Calculated properties

ruthenium metal (space group P63/mmc) (under a constant hydrostatic tension of 2 GPa, in tension along [0001], other stresses relaxed, stress and strain counted from the hydrostatic state) was studied in DFT (r2SCAN), where its lowest phonon frequency (over a small supercell's wavevectors without the translations, negative if imaginary, at 5% tensile strain) equals 2.68 THz.

Al on Si's site next to Si on N's site in beta-Si3N4 (space group P63/m) (charge +4, Cs symmetry, local vibrational mode: the 2nd highest of 3, mostly of atoms other than the defect's Al, in a phonon gap) was studied in DFT (r2SCAN) (remark: its lab check passed, but had no case like this), where its harmonic wavenumber equals 784 cm-1.

The reaction SiH3CH3(g) → SiH3* + CH3* (dissociative adsorption) at two bonded surface atoms (bare Ge and bare Ge) on otherwise H-covered Ge(110) (1.36 nm² cell) was studied in HSE06-D3(BJ)//r2SCAN+rVV10 (remark: not checked against measurements), where its adsorption energy before reaction (negative if bound) equals -0.55 eV and its reaction energy (from the separated reactants to the product) equals -1.69 eV.

Within PBEsol + defect scattering theory, the O_i defect in ruthenium monosilicide (space group Pm-3m) (remark: not checked against measurements; may not be converged with the cell's size) is found to have a residual resistivity in the dilute limit of 12.3 μΩ cm per at.%.

Within PBE0-D3(BJ)//ωB97X-D3(BJ), the product complex of the gas-phase ligand exchange Al(N(CH3)2)3 + AlH3 → AlH(N(CH3)2)2 + AlH2(N(CH3)2) (singlet) (remark: not checked against measurements) is found to have an enthalpy at 298 K relative to the separated reactants of -253.1 kJ/mol.

Within r2SCAN+rVV10, a C atom (bonded to 3 H and In; C-In 2.18 Å) of intact adsorbed (3-dimethylaminopropyl)dimethylindium on bare amorphous InGaZnO4 (coverage 0.86 per nm²) (remark: one small patch, and a learned potential made the glass; partly dissociated, with a bond stretched by over 18%; at best metastable, as a reacted form is lower) is found to have a shortest bond length C-H of 1.09 Å, a longest bond length C-H of 1.10 Å and a height above the adsorbate-free surface's top heavy atom of 0.8 Å.

Within transition-state theory on optB88-vdW//r2SCAN+rVV10, butanoic acid adsorbed on bare Cu(111) slab (0.88 nm² cell, gas at 10 Pa) (remark: not checked against measurements) is found to have a log10 of the equilibrium fractional coverage by the intact molecule, ignoring reactions (250 °C) of -6.6.

Within ωB97M-V/SMD//B3LYP-D4 with no outer waters, [B(C4H4O6)(OH)]⁰(aq) (trigonal planar, singlet, ligand bound by 2 alcohol O, protonated at carboxyl O ×2; ligand, in any protonation state: L-tartrate) is found to have an intrinsic atomic orbital charge on B of 0.98 e, an intrinsic atomic orbital charge on the L-tartrate ligand of -0.70 e, an intrinsic atomic orbital charge on the hydroxide ligand of -0.28 e and an intrinsic atomic orbital charge on the most positive H of 0.437 e.

Within r2SCAN + SOC, zirconium cobalt silicide (ZrCo2Si2) (space group I4/mmm) (r2SCAN structure) is found to have a mean Fermi velocity of 5.12 ×10⁵ m/s.

Within PBEsol (partly with r2SCAN force constants) + T-matrix and Boltzmann transport, Pt on Si's site in 3C-SiC (space group F-43m) (charge +2, no free-carrier scattering, 1e20 defects/cm³) (remark: the same calculation in r2SCAN missed its lab check on dopants that give free carriers; the defect's scattering is probably a little low; from a small supercell, whose images affect the defect strongly) is found to have a mean phonon-defect scattering rate (2 THz) of 6.9 ns⁻¹, a mean phonon-defect scattering rate (3 THz) of 560 ns⁻¹, a mean phonon-defect scattering rate (4 THz) of 170 ns⁻¹, a mean phonon-defect scattering rate (6 THz) of 54 ns⁻¹, a mean phonon-defect scattering rate (8 THz) of 85 ns⁻¹ and a mean phonon-defect scattering rate (12 THz) of 100 ns⁻¹.

Within hybrid DFT (HSE06), the Ag_Mg defect in magnesia (space group Fm-3m) (in its lowest form at each charge) (remark: the supercell may bias an open shell's anisotropy; not checked against measurements) is found to have a change in formation energy at a hydrostatic volume change of -1.5% (charge +1, Fermi level at the valence band top) of 92 meV, a change in formation energy at a hydrostatic volume change of +1.5% (charge +1, Fermi level at the valence band top) of -87 meV, a change in formation energy at -2% biaxial strain in the (001) plane in the most favourable orientation (charge +1, Fermi level at the valence band top) of 238 meV, a change in formation energy at +2% biaxial strain in the (001) plane in the most favourable orientation (charge +1, Fermi level at the valence band top) of -110 meV, a change in formation energy at -1% strain under uniaxial stress along [110] in the most favourable orientation (charge +1, Fermi level at the valence band top) of 72 meV and a change in formation energy at +1% strain under uniaxial stress along [110] in the most favourable orientation (charge +1, Fermi level at the valence band top) of 7 meV.

Within B2GP-PLYP-D3(BJ)//ωB97X-D3(BJ), the gas-phase dissociative ionization e⁻ + GaH2(OtBu) → GaH2 + OtBu⁺ (rearranged) + 2 e⁻ (remark: not checked against measurements) is found to have a thermochemical threshold energy at 0 K of 10.00 eV.

Within PBEsol on r2SCAN+rVV10 geometries, a shorted capacitor of wurtzite AlN (0001) between MoSi2(110) electrodes (8 cation planes thick, tetragonal MoSi2 strained to fit the film, abrupt single-domain model) (remark: the same calculation in r2SCAN+rVV10 missed its lab check; an electrode reconstructed; includes any change in the interface's bonding) is found to have a change in the electron barrier on polarization switching (pointing away from the electrode minus toward it) of 0.05 eV.

Within DFT (LDA), ZrO2:Gd (Pca2₁, 6.25% cation-site substitution, 1.56% of O sites vacant for charge balance) ((111) film at 0% biaxial strain, one quasi-random Zr30Gd2O63 cell, single domain, axis 1 the long one and 3 along the polarization as counted from fluorite) (remark: not checked against measurements) is found to have an elastic constant C11 of 360 GPa, an elastic constant C22 of 388 GPa, an elastic constant C33 of 390 GPa, an elastic constant C23 of 142 GPa, an elastic constant C13 of 131 GPa and an elastic constant C12 of 163 GPa.

Within ωB97M(2)//PBE0-D3(BJ), the gas-phase reaction PBr2 → PBr + Br is found to have a bond dissociation enthalpy at 298 K of 258.5 kJ/mol.

An ordered alloy with C on 1 of 8 Al sites in AlN (space group P63mc) (wurtzite structure, neutral Al7CN8 cell of symmetry P3m1, in tension along [0001], other stresses relaxed) was studied in DFT (r2SCAN) (remark: run without spin, though a magnetic state lies lower at the highest stress; past the peak, where the crystal may have given way), where its true tensile stress (at 8.8% tensile strain) equals 7.07 GPa.

Within ωB97M-V//ωB97X-D3(BJ), the gas-phase dissociation TeH(iPr)⁺ → TeH⁺ + iPr (remark: not checked against measurements) is found to have a dissociation energy at 0 K of 2.99 eV.

One hydrogen atom captured by a single vacancy in rhenium (space group P63/mmc) (H next to 3 Re) was studied in DFT (r2SCAN), where its binding energy of interstitial H to the vacancy (positive if they attract, without zero-point energy) equals 0.41 eV and its binding energy of interstitial H to the vacancy (positive if they attract, with zero-point energy) equals 0.38 eV.

The reaction O-H* + RuCp2 → O-Ru(C5H5)* + CpH (RuCp2 = bis(cyclopentadienyl)ruthenium) at a full inhibitor layer of acetic acid (bound by AcOH + OH* → C2H3O2* + H2O; 3.4 per nm²) on a-SiO2 with an OH site density of 4.1 sites/nm² (1.45 nm² cell, gas at 10 Pa) was studied in transition-state theory on optB88-vdW//r2SCAN+rVV10 (remark: not checked against measurements; an unconfirmed saddle; one patch of a glass that a learned potential made; the slab has a lower form; with estimated vibrations), where its Arrhenius activation energy of the reaction from the adsorbed state (250 °C) equals 3.10 eV, its log10 of the rate constant of the reaction from the adsorbed state in s⁻¹ (250 °C) equals -18.3, its log10 of the reverse rate constant in s⁻¹ (250 °C) equals 4.8 and its log10 of the reaction probability per collision (250 °C) equals -27.4.

an O vacancy holding two H in amorphous In-Ga-Zn oxide (In:Ga:Zn = 3:2:1) (mean over sites) was studied in DD-PBE0 (remark: a learned potential made the glass; not checked against measurements), where its reaction energy per H of filling the vacancy from H2 gas (negative if favourable) (charge 0 when empty and 0 when filled, Fermi level at the conduction band minimum) equals 0.12 eV and its reaction energy per H of filling the vacancy from H2 gas (negative if favourable) (charge +2 when empty and 0 when filled, Fermi level at the conduction band minimum) equals -0.17 eV.

Within DFT (PBEsol), diffusion of the Si self-interstitial along the Σ5 (210)[001] symmetric tilt grain boundary in fluorite NiSi2 (remark: not checked against measurements; the defect's lowest form includes an antisite, and might come apart) is found to have a segregation energy from the same defect in bulk NiSi2 (negative if bound) of -3.60 eV.

Within r2SCAN+rVV10, Mg_Al substitutional defect at the 180° DW on (21-30) in wz-AlN (an IDB* with a kink every 2½ cells, whose step moves those kinks, at +4% biaxial strain across the polar axis, charge -1, one defect per 83 Å² of wall) (remark: not checked against measurements) is found to have a barrier for the same area of wall without the defect of 0.665 eV.

diffusion of the Si self-interstitial along the (113) twin boundary in C54 TiSi2 (with a the shortest axis and c the longest) was studied in DFT (PBEsol) (remark: not checked against measurements; may depend on the cell's width), where its segregation energy from the same defect in bulk TiSi2 (negative if bound) equals -1.86 eV.

dangling bond on a silicon atom with two Si and one O nearest neighbors, in the vicinity of the interface of the Si(001)/SiO2/HfO2 stack (0.5 Å into the Si from interface 4, the lower (001) face of Si against SiO2, total charge 0, reaction: Si• + H2O → Si-OH + H) was studied in hybrid DFT (HSE06) (remark: one path at one site in one model; the molecule starts bonded to another atom; the released atom ends up bonded, not free; not checked against measurements), where its energy of the initial state relative to the neutral dangling bond alone and H2O in the gas equals -1.14 eV.

The reaction Al(acac)3* → Al vacancy + Al(acac)3(g) at a top Al atom (originally bonded to 2 O and 2 F) on am-Al2O3 with 7.2 F per nm² of surface (1.11 nm² cell) was studied in HSE06-D3(BJ)//r2SCAN+rVV10 (remark: not checked against measurements; a state may be metastable; crowded by its periodic images; one patch of a glass that a learned potential made; the surface is metastable, as it has a lower form), where its desorption energy of the etch product equals 2.45 eV.

Within PBEsol on r2SCAN geometries, the Si_Al defect in copper dialuminide (space group I4/mcm) (rich limits set by the pure elements or spontaneous vacancies, ignoring other compounds) (remark: not checked against measurements) is found to have a solution energy (Cu-rich, Si from bulk Si) of 0.00 eV and a solution energy (Al-rich, Si from bulk Si) of 0.26 eV.

A Ga atom (bonded to 4 O; 3.47 Å from the defect) at interstitial H (charge -1; as H on metal; nearest metals Ga at 1.7 Å, In at 2.1 Å, In at 2.4 Å, Zn at 2.8 Å and In at 3.0 Å) in amorphous mixed oxide of indium, gallium and zinc in the atomic proportions 1:2:1 was studied in LAK on r2SCAN geometries (remark: such values missed their lab check; a learned potential made the glass; usually not the lowest form at this charge; includes a lasting rearrangement of the glass), where its quadrupole coupling C_Q of ⁷¹Ga equals 18.5 MHz.

gas-phase negative ion formation via e⁻ + GeO(OH)2 → Ge(OH)2 + O⁻ was studied in r2SCAN-D4//ωB97X-D3(BJ) (remark: not checked against measurements), where its thermochemical threshold energy at 0 K equals 2.11 eV.

Within rev-vdW-DF2, ring C–H scission of adsorbed ethylcyclopentadiene to adsorbed EtCp and H on the (111) face of Ir (EtCpH: 1-ethylcyclopentadiene) (remark: this method missed its lab check) is found to have an activation barrier from the adsorbed reactant of 0.65 eV and an energy of the transition state relative to the gas-phase reactant of -1.91 eV.

Within ωB97M-V//r2SCAN+rVV10, the reaction Hf(NMe2)4 → Hf(NMe2)3* + NMe2* (dissociative adsorption) on bare InP(110) facet (1.47 nm² cell) (remark: not checked against measurements) is found to have an adsorption energy before reaction (negative if bound) of -2.28 eV, a reaction energy (from the separated reactants to the product) of -1.22 eV and a reaction energy (from the separated reactants to the product, at the best site found) of -1.65 eV.

Within one-shot HSE06 on r2SCAN+rVV10 orbitals and geometries, a substrate-free Hf0.5Zr0.5O2 film 8 cation layers thick, cut parallel to the (011) plane of the monoclinic P21/c crystal (Hf and Zr in alternate planes, with 1 H2O taken up on each face per 38 Å² cell) (remark: the same calculation in r2SCAN+rVV10 missed its lab check) is found to have a surface energy (mean of both faces, relative to the crystal and free H2O at 0 K) of 0.63 J/m² and an energy change from the bare film (per H2O taken up, negative if favorable) of -2.147 eV.

The (111) intrinsic stacking fault in aluminum arsenide (space group F-43m) (under 3% compressive strain along the plane's normal, counting the work against that constant stress) was studied in LDA on r2SCAN geometries (remark: not checked against measurements), where its fault energy equals 31.2 mJ/m².